Simulation summary

β-molybdenum monoboride (Cmcm, no. 63), (101)-oriented single crystal, current in the (101) plane at 90° to [10-1], completely diffuse boundary scattering at the surfaces by r²SCAN + a Boltzmann size-effect model (remark: not checked against measurements; its bulk resistivity comes from a calculation that missed its lab check) → resistivity at 295 K for a film thickness of 5 nm 20.7 μΩ cm, resistivity at 295 K for a film thickness of 10 nm 16.5 μΩ cm, resistivity at 295 K for a film thickness of 20 nm 14.4 μΩ cm
scandium digermanide (ScGe2) (Cmcm, no. 63), (001)-oriented single crystal, current in the (001) plane at 90° to [100], completely diffuse boundary scattering at the surfaces by r²SCAN + a Boltzmann size-effect model (remark: not checked against measurements; its bulk resistivity comes from a calculation that missed its lab check) → resistivity at 295 K for a film thickness of 5 nm 51.0 μΩ cm, resistivity at 295 K for a film thickness of 10 nm 41.8 μΩ cm, resistivity at 295 K for a film thickness of 20 nm 36.4 μΩ cm